Calculations on Ti5Cu (space group #123) with DFT-r2SCAN yield a DOS near EF (about ±0.2 eV) of 1.097 states/eV per atom, a Drude plasma energy ħω_p averaged over directions of 3.560 eV, an unscreened plasma energy in the basal plane of 3.710 eV, an ωp ∥ c of 3.237 eV, a direction-averaged ρλ of 11.46 10⁻¹⁶ Ω m² and a basal-plane ρλ of 10.28 10⁻¹⁶ Ω m².

With DFT-HSE06, we obtain for L10 VIr (space group P4/mmm) (+1.8% shear strain between [110] and [001]) a DOS near EF (about ±0.2 eV) of 0.759 states/eV per atom, a Fermi-surface average of vF of 5.903 10⁵ m/s, a strain-induced change in total energy of 2.159 meV per atom and a shear stress σs of 2.912 GPa.

Calculations on ScTiV2P2 (space group #107) (on the lattice of ScZrV2P2) with DFT (LDA) yield a DOS near EF (about ±0.2 eV) of 0.437 states/eV per atom.

With LDA (VWN), we obtain for Zr3S4Te2 (space group #156) a DOS near EF (about ±0.2 eV) of 0.272 states/eV per atom.

With OFR2, we obtain for La2PdGa (space group #38) (remark: doubtful: it relaxed to a cell whose proportions differ from the given one's by over 8%) a DOS near EF (about ±0.2 eV) of 1.093 states/eV per atom and a Fermi-surface average of vF of 2.316 10⁵ m/s.

With DFT-r2SCAN, we obtain for LaAgAlSi2 (space group I4mm) a DOS near EF (about ±0.2 eV) of 0.235 states/eV per atom, a Drude plasma energy ħω_p averaged over directions of 5.126 eV, an unscreened plasma energy in the basal plane of 5.935 eV, an ωp ∥ c of 2.894 eV, a direction-averaged ρλ of 18.52 10⁻¹⁶ Ω m² and a basal-plane ρλ of 14.24 10⁻¹⁶ Ω m².

With BEEF-vdW, we obtain for Ta2MoPd (space group #123) a DOS near EF (about ±0.2 eV) of 0.853 states/eV per atom, a Fermi-surface average of vF of 4.115 10⁵ m/s, a Voigt–Reuss–Hill shear modulus of 71.28 GPa, a Young's modulus E in the Hill approximation of 191.7 GPa, an elastic constant C11 of 315.0 GPa and an elastic constant C12 of 168.0 GPa.

Calculations on Cu2GaIn3 (space group P-4m2) with WC yield a DOS near EF (about ±0.2 eV) of 0.334 states/eV per atom.